Simulation summary

Task: estimate the GGA-PBE result for WC-type VN(11-20) surface in P-6m2 (6.9 Å thick film).
Answer: average distance from each atom to its closest neighbor 1.986 Å, slab thickness between the outermost nuclei 5.276 Å and shortest nearest-neighbor distance 1.901 Å